Computed values

| formula | system | theory | remark | E_des of the etch product [eV] |
|---|---|---|---|---|
| (111) BaF2 | reaction Ba(Me2amd)* + F* → Ba vacancy + BaF(Me2amd)(g) (Me2amd = N,N'-dimethylacetamidinate) at a top Ba atom (originally bonded to 7 F), in-plane supercell area: 1.48 nm2 | rev-vdW-DF2//r2SCAN+rVV10 | not checked against measurements | 4.78 |
| (100)-oriented β-ZrF4 surface | reaction Zr(CH3COO)3* + F* → Zr vacancy + ZrF(CH3COO)3(g) at a top Zr atom (originally bonded to 6 F), in-plane supercell area: 1.54 nm2 | r2SCAN+rVV10 | not checked against measurements | 5.10 |
| (111) CaF2 | reaction Ca(NMe2)2* → Ca vacancy + Ca(NMe2)2(g) at a top Ca atom (originally bonded to 7 F), in-plane supercell area: 1.52 nm2 | r2SCAN+rVV10 | not checked against measurements; a state may be metastable | 5.52 |
| W(110) surface with an adatom | reaction W(CO)2* → W(CO)2(g) at the added W atom (originally bonded to 4 W), in-plane supercell area: 1.77 nm2 | rev-vdW-DF2//r2SCAN+rVV10 | not checked against measurements; a state may be metastable | 8.02 |
| (110) CoF2 | reaction CoCl* + F* → Co vacancy + CoFCl(g) at a top Co atom (originally bonded to 5 F), in-plane supercell area: 1.25 nm2 | r2SCAN+rVV10 | not checked against measurements | 4.42 |
| SnF4(001) | reaction Sn(CF3COO)2* + 2 F* → Sn vacancy + SnF2(CF3COO)2(g) at a top Sn atom (originally bonded to 6 F), 1.65 nm² cell | ωB97M-V//r2SCAN+rVV10 | not checked against measurements; a state may be metastable | 3.47 |
| Rh(111) surface with an adatom | reaction Rh(acac)3* → Rh(acac)3(g) at the added Rh atom (originally bonded to 3 Rh), in-plane supercell area: 1.55 nm2 | r2SCAN+rVV10 | not checked against measurements; a state may be metastable; crowded by its periodic images; its electronic state is in doubt; r2SCAN+rVV10's magnetism here may be an artefact | 4.07 |
| α-AlF3(01-12) at its fivefold site | reaction Al(acnac)2* + F* → Al vacancy + AlF(acnac)2(g) (acnac = 4-iminopent-2-en-2-olate) at a top Al atom (originally bonded to 5 F), 1.92 nm² cell | RPBE//r2SCAN+rVV10 | not checked against measurements; a state may be metastable | 0.91 |
| (100) HfF4 | reaction Hf(N2H4)* + 4 F* → Hf vacancy + HfF4(N2H4)(g) at a top Hf atom (originally bonded to 6 F), in-plane supercell area: 1.52 nm2 | ωB97M-V//r2SCAN+rVV10 | not checked against measurements | 4.63 |
| adsorbate-free Y2O3(111) (bixbyite) | reaction YCl3(CH3CN)* + 3 H* (on O) → Y vacancy holding 3 H + YCl3(CH3CN)(g) at a top Y atom (originally bonded to 5 O), in-plane supercell area: 1.94 nm2 | rev-vdW-DF2//r2SCAN+rVV10 | not checked against measurements; a state may be metastable | 5.85 |
| fluorinated α-Al2O3(0001), θ(F) = 10.2 nm⁻² | reaction Al(PEt3)* + 3 F* → Al vacancy + AlF3(PEt3)(g) at a top Al atom (originally bonded to 3 F and 3 O), restructured surface, 1.37 nm² supercell | HSE06-D3(BJ)//r2SCAN+rVV10 | not checked against measurements; the surface has many rebuilt forms, and lower ones may exist | 5.22 |
| bare Cu2O(111) surface | reaction CuCl(py)* + H* (on O) → Cu vacancy holding 1 H + CuCl(py)(g) (py = pyridine) at a top Cu atom (originally bonded to 1 O), in-plane supercell area: 1.24 nm2 | rev-vdW-DF2//r2SCAN+rVV10 | not checked against measurements; its electronic state is in doubt | 2.45 |
| MgF2(110) | reaction Mg(acnac)2* → Mg vacancy + Mg(acnac)2(g) (acnac = 4-iminopent-2-en-2-olate) at a top Mg atom (originally bonded to 5 F), 1.58 nm² cell | ωB97M-V//r2SCAN+rVV10 | not checked against measurements; a state may be metastable | 4.17 |
| (100) AgCl | reaction Ag(PMe3)* + Cl* → Ag vacancy + AgCl(PMe3)(g) at a top Ag atom (originally bonded to 4 Cl), in-plane supercell area: 1.81 nm2 | rev-vdW-DF2//r2SCAN+rVV10 | not checked against measurements; the whole slab distorted, so it may not be the real surface | 1.75 |